MgYNiCu in F-43m by DFT-PBEsol => N(E) within ~0.2 eV of EF 0.662 states/eV per atom, mean magnitude of the group velocity on the Fermi surface 5.414 10⁵ m/s, G_Hill 28.70 GPa, modulus of elasticity (Hill average) 77.37 GPa, elastic constant C11 122.5 GPa, elastic constant C12 65.97 GPa
AuB in P4/nmm by DFT-PBEsol => N(E) within ~0.2 eV of EF 0.313 states/eV per atom, mean magnitude of the group velocity on the Fermi surface 6.119 10⁵ m/s, Drude plasma energy ħω_p averaged over directions 5.641 eV, intraband plasma energy for polarisation parallel to the basal plane 5.011 eV, intraband plasma energy for polarisation parallel to the c axis 6.725 eV, direction-averaged resistivity scaling figure of merit (ρ0λ) 11.47 10⁻¹⁶ Ω m²
MoPtAl2 in P4/mmm, cell parameters taken from MoCuAl2 by DFT-PBEsol => N(E) within ~0.2 eV of EF 0.730 states/eV per atom, mean magnitude of the group velocity on the Fermi surface 3.074 10⁵ m/s
CuZn2Ga in P4/mmm by DFT-PBEsol => N(E) within ~0.2 eV of EF 0.294 states/eV per atom, elastic constant C11 94.91 GPa, elastic constant C12 103.0 GPa, elastic constant C13 68.78 GPa, elastic constant C33 245.4 GPa, elastic constant C44 60.34 GPa
Nb2Zn in I4/mcm by BEEF-vdW => N(E) within ~0.2 eV of EF 0.847 states/eV per atom
Pt3Al in Pm-3m, +1.6% biaxial strain in the (110) plane, other dimensions held by WC => N(E) within ~0.2 eV of EF 0.702 states/eV per atom, mean magnitude of the group velocity on the Fermi surface 3.745 10⁵ m/s
LiYSn2 in I4/mmm by DFT-PBEsol => N(E) within ~0.2 eV of EF 0.365 states/eV per atom, mean magnitude of the group velocity on the Fermi surface 5.716 10⁵ m/s, G_Hill 23.62 GPa, modulus of elasticity (Hill average) 62.12 GPa, elastic constant C11 81.41 GPa, elastic constant C12 36.48 GPa
Mo2IrNi in Pmmm by r²SCAN+rVV10 => N(E) within ~0.2 eV of EF 0.693 states/eV per atom, mean magnitude of the group velocity on the Fermi surface 3.954 10⁵ m/s
TiIrCoAl in F-43m by hybrid DFT (HSE06) => N(E) within ~0.2 eV of EF 0.198 states/eV per atom, spin polarization near EF 100 %, G_Hill 112.4 GPa, modulus of elasticity (Hill average) 284.0 GPa, elastic constant C11 303.7 GPa, elastic constant C12 148.0 GPa
V8Ir in I4/mmm by r²SCAN+SOC => N(E) within ~0.2 eV of EF 1.074 states/eV per atom
Hf4RhPd in P4/mmm by DFT-PBEsol => N(E) within ~0.2 eV of EF 0.721 states/eV per atom, G_Hill 59.46 GPa, modulus of elasticity (Hill average) 158.0 GPa, elastic constant C11 224.2 GPa, elastic constant C12 124.0 GPa, elastic constant C13 127.5 GPa
TaMoCoPt in Pmmm by r²SCAN+rVV10 => N(E) within ~0.2 eV of EF 0.506 states/eV per atom, mean magnitude of the group velocity on the Fermi surface 5.603 10⁵ m/s
Hf2Nb2Al3 in P6/mmm by DFT-PBEsol => N(E) within ~0.2 eV of EF 0.848 states/eV per atom, G_Hill 75.04 GPa, modulus of elasticity (Hill average) 190.9 GPa, elastic constant C11 274.4 GPa, elastic constant C12 68.15 GPa, elastic constant C13 85.91 GPa
RhAl in P2/m by LDA (VWN) => N(E) within ~0.2 eV of EF 0.590 states/eV per atom
ZrAl2Si in I4/mmm by DFT (LDA) => N(E) within ~0.2 eV of EF 0.422 states/eV per atom, mean magnitude of the group velocity on the Fermi surface 5.125 10⁵ m/s
NbCd3 in Pm-3m, cell parameters taken from NbIr3 by DFT-PBEsol => N(E) within ~0.2 eV of EF 0.298 states/eV per atom, mean magnitude of the group velocity on the Fermi surface 6.041 10⁵ m/s, Drude plasma energy ħω_p averaged over directions 4.689 eV, direction-averaged resistivity scaling figure of merit (ρ0λ) 15.18 10⁻¹⁶ Ω m²
AuCuSb2 in Amm2 by r²SCAN+SOC => N(E) within ~0.2 eV of EF 0.312 states/eV per atom, mean magnitude of the group velocity on the Fermi surface 7.705 10⁵ m/s
TiGeSi in C2/c by mBEEF => N(E) within ~0.2 eV of EF 0.354 states/eV per atom
Mo3Cu in P2/m by MS-PBEl => N(E) within ~0.2 eV of EF 0.723 states/eV per atom, mean magnitude of the group velocity on the Fermi surface 4.103 10⁵ m/s
Mg2Au3Sb in P-3m1 by HISS+SOC => N(E) within ~0.2 eV of EF 0.218 states/eV per atom
HfSi in Cmcm by DFT-PBEsol => N(E) within ~0.2 eV of EF 0.251 states/eV per atom, Drude plasma energy ħω_p averaged over directions 3.828 eV, direction-averaged resistivity scaling figure of merit (ρ0λ) 22.78 10⁻¹⁶ Ω m²
Hf2TaCN in R3m by DFT (r2SCAN) => N(E) within ~0.2 eV of EF 0.198 states/eV per atom, Drude plasma energy ħω_p averaged over directions 3.406 eV, intraband plasma energy for polarisation parallel to the basal plane 3.107 eV, intraband plasma energy for polarisation parallel to the c axis 3.935 eV, direction-averaged resistivity scaling figure of merit (ρ0λ) 24.33 10⁻¹⁶ Ω m², basal-plane ρλ 28.17 10⁻¹⁶ Ω m²
CaRh2Zn2B in P4/mmm by hybrid DFT (HSE06) => N(E) within ~0.2 eV of EF 0.270 states/eV per atom, G_Hill 69.68 GPa, modulus of elasticity (Hill average) 174.9 GPa, elastic constant C11 299.6 GPa, elastic constant C12 71.65 GPa, elastic constant C13 47.20 GPa
YGa in Cmcm by r²SCAN+rVV10 => N(E) within ~0.2 eV of EF 0.742 states/eV per atom